{"compound": "monoclinic gallium(III) oxide", "system": "Cu incorporated on the Ga sublattice (CuGa), charge -1, spin 1/2, on the Ga site with 6 O at a mean 2.00 Å, about C1 symmetry, nucleus: O with 3 Ga at 1.83 to 2.01 Å and 1 Cu at 2.25 Å, 2.25 Å from the atom with the most spin", "method": "r2SCAN on HSE06 geometries", "remark": "in a test radical the isotropic part was over 25% off the all-electron value", "isotropic ¹⁷O HFCC [MHz]": -5.80, "¹⁷O dipolar hyperfine coupling T (A∥ = a_iso + 2T) [MHz]": -3.44}
{"compound": "MgO with the sodium chloride structure", "system": "(111) film clamped to the lattice of NbN, space group R-3m, pseudocubic axes a ≤ b ≤ c", "method": "DFT (PBEsol)", "remark": "the same calculation in r2SCAN+rVV10 missed its lab check; r2SCAN+rVV10 missed a lab check of how strain shifts anatase's soft mode", "soft-mode frequency (E ∥ a) [cm^-1]": 327, "b-axis soft-mode frequency [cm^-1]": 327, "soft-mode frequency (E ∥ c) [cm^-1]": 327, "Δε_soft/ε_ion along a": 0.32, "fraction of the b-axis ionic permittivity due to the soft mode": 0.32, "soft-mode share of the c-axis lattice permittivity": 0.32}